First-principles data

Within mBEEF, MoNbS$_4$ in No. 51 (remark: doubtful: it includes the strain energy of another functional's geometry) is found to have an energy relative to the Pmmn ordering of 0.123 meV/atom.
ordered Rb$_{0.5}$K$_{0.5}$C in No. 9 was studied in DFT-PBEsol, where its energy relative to the Pmmn ordering equals 22.31 meV/atom.
InAu2Bi in P-1 was studied in PET-OMat-S (machine-learned potential), where its energy relative to the Pmmn ordering equals 7.223 meV/atom.
TeSeO$_4$ in No. 25 was studied in TM (remark: doubtful: it includes the strain energy of another functional's geometry), where its energy relative to the Pmmn ordering equals 3.909 meV/atom.
Within PET-OMAD-S (machine-learned potential), NbMoSe$_4$ in No. 51 (remark: doubtful: it includes the strain energy of another functional's geometry) is found to have an energy relative to the Pmmn ordering of -0.046 meV/atom.
Within optB88-vdW, TaReTe$_4$ in No. 38 (remark: doubtful: it includes the strain energy of another functional's geometry) is found to have an energy relative to the Pmmn ordering of 115.7 meV/atom.